First-principles data

At the PBEsol level, the (110) surface of HgDy (Pm-3m) (5.2 Å film) shows an average distance from each atom to its closest neighbor of 3.097 Å, a vertical distance between the film's topmost and bottommost nuclei of 2.672 Å and a closest atom–atom distance of 3.097 Å.

At the HSE06 level, the (11-20) surface of BaOsF6 (R-3m) (7.5 Å film) shows an average distance from each atom to its closest neighbor of 2.044 Å, a vertical distance between the film's topmost and bottommost nuclei of 6.533 Å and a closest atom–atom distance of 1.910 Å.

At the r2SCAN level, the (110) surface of GaIrTiMg (F-43m) (10.9 Å film) shows an average distance from each atom to its closest neighbor of 2.594 Å, a vertical distance between the film's topmost and bottommost nuclei of 10.49 Å and a closest atom–atom distance of 2.508 Å.

At the PBEsol level, a (001) film of NiAu2 (about 13 Å thick, with Cu for the outermost Au) shows an average distance from each atom to its closest neighbor of 2.499 Å, a distance between the outermost atomic planes of 11.11 Å and a distance from a substituted site to the nearest host atom in the film of 2.366 Å.

According to PBEsol, a slab cut parallel to the (100) plane of Sn<sub>6</sub>AuPdSb<sub>2</sub> (about 12 Å thick (on the ordered crystal's own axes), with In for the outermost Sn) (remark: doubtful: the cells may differ in a second way, such as a distortion that only some of them made, so their differences needn't come from the stated change) has an average distance from each atom to its closest neighbor of 2.782 Å, a distance between the outermost atomic planes of 8.947 Å and a distance from a substituted site to the nearest host atom in the film of 2.861 Å.

At the r2SCAN level, the (010) surface of PdFeSb<sub>4</sub> (P2<sub>1</sub>/c) (9.5 Å film) shows an average distance from each atom to its closest neighbor of 2.538 Å, a vertical distance between the film's topmost and bottommost nuclei of 7.591 Å and a closest atom–atom distance of 2.436 Å.

According to r2SCAN, the (11-20) surface of VTaNa<sub>2</sub>Se<sub>4</sub> (P-6m2) (6.9 Å film) has an average distance from each atom to its closest neighbor of 2.566 Å, a vertical distance between the film's topmost and bottommost nuclei of 5.893 Å and a closest atom–atom distance of 2.288 Å.

According to HSE06+D3, a freestanding sheet of Te<sub>2</sub>As<sub>2</sub>Se (R-3m) (1 layer) has an average distance from each atom to its closest neighbor of 2.779 Å, a distance between the outermost atomic planes of 6.548 Å and a lattice parameter a of 3.916 Å.

According to HSE06+D3, a freestanding sheet of SnKFI<sub>2</sub> (P2<sub>1</sub>/m) (2 layers) has an average distance from each atom to its closest neighbor of 2.655 Å, a distance between the outermost atomic planes of 15.26 Å and a mean spacing of neighbouring layers of 8.783 Å.

At the r2SCAN level, the (010) surface of ZrTe<sub>2</sub> (C2/m) (7.7 Å film) shows an average distance from each atom to its closest neighbor of 2.830 Å, a vertical distance between the film's topmost and bottommost nuclei of 6.770 Å and a closest atom–atom distance of 2.739 Å.

According to r2SCAN, the (110) surface of CuPd<sub>2</sub>Ta (P4/mmm) (10.0 Å film) has an average distance from each atom to its closest neighbor of 2.636 Å, a vertical distance between the film's topmost and bottommost nuclei of 8.056 Å and a closest atom–atom distance of 2.580 Å.

According to PBEsol, the (11-20) surface of Ni<sub>3</sub>Pt<sub>2</sub>Co (P3m1) (3.9 Å film) has an average distance from each atom to its closest neighbor of 2.401 Å, a vertical distance between the film's topmost and bottommost nuclei of 2.672 Å and a closest atom–atom distance of 2.217 Å.